BaTaO3 in Pm-3m / DFT-r2SCAN / contrast of the reflectance between polarisations at 633 nm: 0 points / mean ε2 of the transitions between bands from 800 to 2500 nm: 0.2 / mean absorption of a small sphere in water from 700 to 1350 nm: 48.2 μm² per μm³ / mean absorption of a small sphere in water from 400 to 700 nm: 18.3 μm² per μm³
AlZr2S4 in Fd-3m / DFT-r2SCAN / contrast of the reflectance between polarisations at 633 nm: 0 points / mean ε2 of the transitions between bands from 800 to 2500 nm: 13.8 / mean absorption of a small sphere in water from 700 to 1350 nm: 25.6 μm² per μm³ / mean absorption of a small sphere in water from 400 to 700 nm: 14.6 μm² per μm³
monoclinic TaS3 in P21/m / DFT-r2SCAN / contrast of the reflectance between polarisations at 633 nm: 18 points
Sr3NdO4 in Pm-3m / r2SCAN+rVV10 / contrast of the reflectance between polarisations at 633 nm: 0 points / mean ε2 of the transitions between bands from 800 to 2500 nm: 0.4 / mean absorption of a small sphere in water from 700 to 1350 nm: 42.4 μm² per μm³ / mean absorption of a small sphere in water from 400 to 700 nm: 11.3 μm² per μm³
NaLi3Cu2Sn2 in P-4m2 / DFT-r2SCAN / contrast of the reflectance between polarisations at 633 nm: 3 points / redness a* less yellowness b*: 81
Sr3LaO4 in P4/nmm / DFT-r2SCAN / contrast of the reflectance between polarisations at 633 nm: 35 points / mean ε2 of the transitions between bands from 800 to 2500 nm: 4.8 / mean absorption of a small sphere in water from 700 to 1350 nm: 22.4 μm² per μm³ / mean absorption of a small sphere in water from 400 to 700 nm: 9.7 μm² per μm³
Sr3C6F5 in P-6m2 / DFT-r2SCAN / contrast of the reflectance between polarisations at 633 nm: 79 points / mean ε2 of the transitions between bands from 800 to 2500 nm: 0.1 / mean absorption of a small sphere in water from 700 to 1350 nm: 43.7 μm² per μm³ / mean absorption of a small sphere in water from 400 to 700 nm: 5.6 μm² per μm³
NbSe4 in P4/mcc / DFT-r2SCAN / contrast of the reflectance between polarisations at 633 nm: 19 points / mean ε2 of the transitions between bands from 800 to 2500 nm: 4.8 / mean absorption of a small sphere in water from 700 to 1350 nm: 6.4 μm² per μm³ / mean absorption of a small sphere in water from 400 to 700 nm: 7.7 μm² per μm³